First-principles data

Al3BP4 (#25) was studied in PET-MAD-S 1.6 (machine-learned potential), where its mean lattice thermal conductivity at 300 K equals 56.96 W/(m K) and its mean lattice thermal conductivity at 300 K with a single isotope of each element equals 57.21 W/(m K). Within optB86b-vdW, PdSe2 (#61) (+2% uniaxial strain along [100], other dimensions held) is found to have an energy relative to the unstrained cell of 2.707 meV/atom and a uniaxial stress, positive in tension of 2.135 GPa. CaLu3 (#187) was studied in AM05, where its volume equals 30.3 Å³ per atom. LuCoF6 (R-3) was studied in hybrid DFT (HSE06), where its largest spin moment on one atom equals 3.350 μB. Within vdW-DF, ScSeF (#12) (+2.25% biaxial strain in the (001) plane) is found to have an energy relative to the unstrained cell of 5.927 meV/atom and a mean in-plane stress, positive in tension of 2.135 GPa. Within WC, Fe2Al3 (#164) is found to have a net moment of 0.00 μB per atom. Within DFT (r2SCAN), BaGeF4 (#38) is found to have a static permittivity of 9.8. Within DFT-PBEsol, SrB2PtO6 (#148) (+3% biaxial strain in the (11-20) plane, other dimensions held) is found to have a static permittivity of 9.8. LaYCuGe (#38) was studied in PET-MAD-S 1.6 (machine-learned potential), where its energy of formation equals -0.63 eV per atom. Ru2PtNi (Cmmm) (+2.4% biaxial strain in the (100) plane) was studied in DFT-PBEsol, where its density of states within about 0.2 eV of the Fermi level equals 1.547 states/eV per atom, its mean Fermi velocity equals 3.384 10⁵ m/s, its Drude plasma energy (mean over directions) equals 7.338 eV, its resistivity times mean free path, ρλ (mean over directions) equals 4.294 10⁻¹⁶ Ω m², its energy relative to the unstrained cell equals 21.59 meV/atom and its mean in-plane stress, positive in tension equals 10.61 GPa. Within DFT (r2SCAN), Mg2Cd2HgTe5 (Imm2) (+1.6% biaxial strain in the (100) plane) is found to have a calculated smallest direct gap of 1.305 eV. NbHfB2 (Amm2) was studied in MACE-MPA-0 (machine-learned potential), where its energy of formation equals -0.78 eV per atom. Within optB88-vdW, Be2Zn2TeSe3 (Pm) (-2% biaxial strain in the (100) plane) is found to have a volume of 21.0 Å³ per atom. Within DFT (r2SCAN), YNiHgGe2 (I-4m2) (remark: without LO-TO splitting) is found to have a top optical phonon of 272 cm⁻¹. Within r2SCAN+rVV10, Pt2SOTe2 (#8) is found to have a calculated band gap of 0.00 eV. Within DFT (r2SCAN), CaZrHf2O7 (#5) (-1% biaxial strain in the (001) plane) is found to have an energy relative to the unstrained cell of 1.876 meV/atom and a mean in-plane stress, positive in tension of -1.973 GPa. MgAgPtZn (F-43m) was studied in SCAN, where its energy of formation equals -0.52 eV per atom. BaSr2In3Sn3H3 (R3) was studied in PBE0+SOC, where its shear modulus (Hill average) equals 27.37 GPa, its Young's modulus (Hill average) equals 66.31 GPa, its highest zone-centre vibration of the computed cell equals 1129 cm⁻¹, its energy of mixing from BaInSnH and SrInSnH in the P3m1 structure equals 0.207 meV/atom, its Poisson's ratio (Hill average) equals 0.212 and its longitudinal speed of sound in a polycrystal equals 3.673 km/s. SrHg (#221) was studied in DFT-PBEsol, where its density of states within about 0.2 eV of the Fermi level equals 0.639 states/eV per atom, its mean Fermi velocity equals 6.278 10⁵ m/s, its shear modulus (Hill average) equals 19.69 GPa, its Young's modulus (Hill average) equals 49.47 GPa, its elastic constant C11 equals 56.32 GPa and its elastic constant C12 equals 22.62 GPa. Within rev-vdW-DF2, ordered LiSe0.75S0.25 (#156) (remark: doubtful: the gap is so narrow that the bands may be crossed or inverted) is found to have a calculated smallest direct gap of 0.213 eV. Within DFT-PBEsol, MgCoMn3O8 (#186) (remark: not the ground state; doubtful: the gap is so narrow that the bands may be inverted) is found to have a mean electron mass of 3.09 electron masses. SnPt2Se6 (#148) was studied in MS-PBEl (remark: doubtful: it includes the strain energy of another functional's geometry), where its energy of formation equals -0.37 eV per atom. Within hybrid DFT (HSE06), YRuIr (Imma) (+1.5% biaxial strain in the (001) plane) is found to have a volume of 17.7 Å³ per atom. NaScS2O8 (#164) was studied in DFT-PBEsol, where its lowest optical phonon at the zone centre (negative if imaginary) equals -27.00 cm⁻¹, its mean electronic relative permittivity equals 2.859, its long-wavelength refractive index (mean over directions) equals 1.691 and its birefringence (extraordinary less ordinary index) equals -0.050. In the lab, NaScS2O8 (β) shows a refractive index of 1.569 (single crystal, at 589 nm, greatest principal value). Within DFT (r2SCAN), SrBaAgBi (F-43m) is found to have an energy of formation of -0.75 eV per atom. V2CN (Amm2) was studied in PBEsol+DMFT, where its largest lasting moment of a d shell in the paramagnet equals 0.128 μB, its largest instantaneous moment of a d shell equals 1.716 μB and its mass enhancement of the quasiparticles equals 1.186. Ba2SrCl6 (#189) was studied in DFT (r2SCAN), where its volume equals 27.9 Å³ per atom. Within DFT (r2SCAN), ordered SrS0.75Se0.25 (#221) is found to have a mean electron mass of 0.41 electron masses. Within DFT (r2SCAN), SrPd2Al3 (#191) is found to have a lattice constant a of 5.577 Å, a lattice constant c of 4.197 Å, a density of 5.601 g/cm³ and a mean distance to the nearest neighbour of 2.741 Å. Ti2Ag4Ni2B (I4/mmm) was studied in r2SCAN+rVV10, where its density of states within about 0.2 eV of the Fermi level equals 0.784 states/eV per atom, its spin polarisation near the Fermi level equals 49.35 % and its largest spin moment on one atom equals 1.444 μB. BiSbSeTe2 (P2/m) was studied in rVV10, where its bulk modulus equals 35 GPa. MgCdSeS (#1) was studied in hybrid DFT (HSE06) (remark: without LO-TO splitting), where its top optical phonon equals 350 cm⁻¹.